| Compound | Symmetry | Case | Method | Remark | Result |
|---|---|---|---|---|---|
| 3C-silicon carbide | - | niobium substitutional on silicon, defect charge +1, carrier-phonon scattering not included | HSE06 (partly with r2SCAN force constants) + T-matrix and Boltzmann transport | the same calculation in r2SCAN missed its lab check on dopants that give free carriers; the defect's scattering is probably a little low; may not be converged in the phonon mesh; rough, as it's largely extrapolated to long waves; from a small supercell, whose images affect the defect strongly | phonon thermal conductivity at room temperature and a defect density of 1 × 10²¹ cm⁻³ 77.6 W/m-K |
| diamond cubic Si | Fd-3m | Au on Si's site, charge +1, no free-carrier scattering | PBEsol (partly with r2SCAN force constants) + T-matrix and Boltzmann transport | the same calculation in r2SCAN missed its lab check on dopants that give free carriers; rough, as its electronic state depends on the k-points; the force constants are rough; sensitive to a small gap between the defect's levels | lattice thermal conductivity (LTC) with 1 × 10^17 defects/cm^3 at room temperature 126 W/m-K; k_L (300 K, defect conc. 1e18 cm⁻³) 107 W/m-K; κ_lat(300 K) at a defect concentration of 1×10¹⁹ cm⁻³ 67.8 W/m-K; lattice thermal conductivity κ_L (300 K, 1e20 defects/cm³) 26.2 W/m-K; phonon thermal conductivity at room temperature and a defect density of 1 × 10²¹ cm⁻³ 5.73 W/m-K |